Simulation summary

compound; space group; system; theory; remark; ΔE_overall per atom removed [eV]
amorphous form of AlOF; -; reaction Al* + 3 F* + NH3(g) → Al vacancy + AlF3(NH3)(g) at a top Al atom (originally bonded to 4 F and 2 O), 1.39 nm² cell of a rebuilt version of the surface; RPBE//r2SCAN+rVV10; "not checked against measurements; one site of one small amorphous model"; 1.55
solid AlF3; R-3c; etch reaction AlF3(s) + 2 CO(g) → AlF3(CO)2(g); HSE06-D3(BJ)//r2SCAN+rVV10; only r2SCAN+rVV10 has a lab check's verdict; 2.07
fluorinated m-ZrO2(-111), F areal density 18.0 × 10¹⁴ cm⁻²; -; reaction Zr* + 4 F* + 4 SiH4(g) → Zr vacancy + ZrH4(g) + 4 SiH3F(g) at a top Zr atom (originally bonded to already come out onto the surface, 6.4 Å from its site, and has 6 F), 1.33 nm² cell of a rebuilt version of the surface; RPBE//r2SCAN+rVV10; "r2SCAN+rVV10 missed its lab check on which materials etch; the surface has many rebuilt forms, and lower ones may exist; the surface is metastable, as it has a lower form"; 6.13
bulk ZnF2; P42/mnm; etch reaction ZnF2(s) + 2 H2(g) → ZnH2(g) + 2 HF(g); r2SCAN+rVV10; -; 3.90
(100)-oriented β-ZrF4 surface; -; reaction Zr* + 4 F* + SiI4(g) → Zr vacancy + ZrF3I(g) + SiFI3(g) at a top Zr atom (originally bonded to 6 F), simulation cell with a 1.54 nm² cross-section parallel to the surface; ωB97M-V//r2SCAN+rVV10; r2SCAN+rVV10 missed its lab check on which materials etch; 3.27
amorphous Al2O3 surface with an F coverage of 7.2 nm⁻²; -; reaction Al* + 3 F* + 3 Zn(C2H5)2(g) → Al vacancy + Al(C2H5)3(g) + 3 ZnF(C2H5)(g) at a top Al atom (originally bonded to 2 O and 2 F), simulation cell with a 1.11 nm² cross-section parallel to the surface; HSE06-D3(BJ)//r2SCAN+rVV10; "r2SCAN+rVV10 missed its lab check on which materials etch; one patch of a glass that a learned potential made; the surface is metastable, as it has a lower form"; 5.43
fluorinated β-Ga2O3(010), with 11.6 F per nm²; -; reaction Ga* + 3 F* + 3 CH3COOH(g) → Ga vacancy + Ga(CH3COO)3(g) + 3 HF(g) at a top Ga atom (originally bonded to 3 F and 2 O), 1.37 nm² cell; RPBE//r2SCAN+rVV10; "r2SCAN+rVV10 missed its lab check on which materials etch; the surface is metastable, as it has a lower form"; 2.00
LaCl3(10-10); -; reaction La* + 3 Cl* + 3 Hacac(g) → La vacancy + La(acac)3(g) + 3 HCl(g) at a top La atom (originally bonded to 8 Cl), 1.96 nm² cell; HSE06-D3(BJ)//r2SCAN+rVV10; r2SCAN+rVV10 missed its lab check on which materials etch; 4.34
solid MgCl2; R-3m; etch reaction MgCl2(s) + H2O(g) → MgCl(OH)(g) + HCl(g); ωB97M-V//r2SCAN+rVV10; only r2SCAN+rVV10 has a lab check's verdict; 3.54
fivefold site of GaF3(01-12); -; reaction Ga* + 3 F* + Hhfac(g) → Ga vacancy + GaF2(hfac)(g) + HF(g) at a top Ga atom (originally bonded to 5 F), simulation cell with a 2.01 nm² cross-section parallel to the surface; RPBE//r2SCAN+rVV10; r2SCAN+rVV10 missed its lab check on which materials etch; 1.78
fivefold site of ScF3(100); -; reaction Sc* + 3 F* + 2 HBr(g) → Sc vacancy + ScFBr2(g) + 2 HF(g) at a top Sc atom (originally bonded to 5 F), simulation cell with a 1.62 nm² cross-section parallel to the surface; HSE06-D3(BJ)//r2SCAN+rVV10; "r2SCAN+rVV10 missed its lab check on which materials etch; the vacancy's form may be peculiar to r2SCAN+rVV10"; 5.87
solid ZrF4; C2/c; etch reaction ZrF4(s) + 4 Hhfac(g) → Zr(hfac)4(g) + 4 HF(g); RPBE//r2SCAN+rVV10; only r2SCAN+rVV10 has a lab check's verdict; 1.78
MnCl2(10-14) surface; -; reaction Mn* + 2 Cl* + 2 Hacac(g) → Mn vacancy + Mn(acac)2(g) + 2 HCl(g) at a top Mn atom (originally bonded to 5 Cl), simulation cell with a 1.58 nm² cross-section parallel to the surface; r2SCAN+rVV10; this method missed its lab check on which materials etch; 2.65
YF3(010) surface; -; reaction Y* + 3 F* + H2(g) → Y vacancy + YHF2(g) + HF(g) at a top Y atom (originally bonded to 8 F), simulation cell with a 1.66 nm² cross-section parallel to the surface; RPBE//r2SCAN+rVV10; r2SCAN+rVV10 missed its lab check on which materials etch; 5.79
solid CaF2; Fm-3m; etch reaction CaF2(s) + Hacac(g) → CaF(acac)(g) + HF(g); RPBE//r2SCAN+rVV10; only r2SCAN+rVV10 has a lab check's verdict; 2.73
LaF3(0001) surface; -; reaction La* + 3 F* + 3 H2(g) → La vacancy + LaH3(g) + 3 HF(g) at a top La atom (originally bonded to 9 F), simulation cell with a 1.33 nm² cross-section parallel to the surface; r2SCAN+rVV10; this method missed its lab check on which materials etch; 13.98
Mo(110) with one atom added on the surface; -; reaction Mo* + HCOOH(g) → Mo(HCOO)(g) + 0.5 H2(g) at the added Mo atom (originally bonded to 4 Mo), simulation cell with a 1.75 nm² cross-section parallel to the surface; RPBE//r2SCAN+rVV10; not checked against measurements; 3.96
pristine wurtzite ZnO(10-10); -; reaction Zn* + 2 HCl(g) + PMe3(g) → Zn vacancy holding 2 H + ZnCl2(PMe3)(g) at a top Zn atom (originally bonded to 3 O), simulation cell with a 1.34 nm² cross-section parallel to the surface; r2SCAN+rVV10; not checked against measurements; -2.29
fluorinated monoclinic HfO2(-111), with 18.3 F per nm²; -; reaction Hf* + 4 F* + 2 Hdmae(g) → Hf vacancy + HfF2(dmae)2(g) + 2 HF(g) (dmae = 2-dimethylaminoethoxide) at a top Hf atom (originally bonded to already come out onto the surface, 6.3 Å from its site, and has 6 F), in a rebuilt form of the surface, 1.31 nm² cell; RPBE//r2SCAN+rVV10; "r2SCAN+rVV10 missed its lab check on which materials etch; the last uptake includes an O atom's return to its site; the surface has many rebuilt forms, and lower ones may exist; the surface is metastable, as it has a lower form"; 1.73
HfF4(100) + 1 HfF4 unit; -; reaction Hf* + 4 F* + H(Me2amd)(g) → HfF3(Me2amd)(g) + HF(g) (Me2amd = N,N'-dimethylacetamidinate) at the added Hf atom (originally bonded to 6 F), simulation cell with a 1.52 nm² cross-section parallel to the surface; HSE06-D3(BJ)//r2SCAN+rVV10; r2SCAN+rVV10 missed its lab check on which materials etch; 1.83
MgF2(110) surface; -; reaction Mg* + 2 F* + Hhfac(g) → Mg vacancy + MgF(hfac)(g) + HF(g) at a top Mg atom (originally bonded to 5 F), simulation cell with a 1.58 nm² cross-section parallel to the surface; rev-vdW-DF2//r2SCAN+rVV10; r2SCAN+rVV10 missed its lab check on which materials etch; 4.64
LiF(100) surface; -; reaction Li* + F* + 2 pyridine(g) → Li vacancy + LiF(py)2(g) (py = pyridine) at a top Li atom (originally bonded to 5 F), simulation cell with a 1.18 nm² cross-section parallel to the surface; r2SCAN+rVV10; not checked against measurements; 2.41
NiCl2(10-14) surface; -; reaction Ni* + 2 Cl* + CF3COOH(g) → Ni vacancy + NiCl(CF3COO)(g) + HCl(g) at a top Ni atom (originally bonded to 5 Cl), simulation cell with a 1.44 nm² cross-section parallel to the surface; ωB97M-V//r2SCAN+rVV10; r2SCAN+rVV10 missed its lab check on which materials etch; 3.69
solid CuO; P21/c; etch reaction CuO(s) + 2 Hacac(g) → Cu(acac)2(g) + H2O(g); HSE06-D3(BJ)//r2SCAN+rVV10; "only r2SCAN+rVV10 has a lab check's verdict; r2SCAN+rVV10 distorts this crystal's cell"; 0.19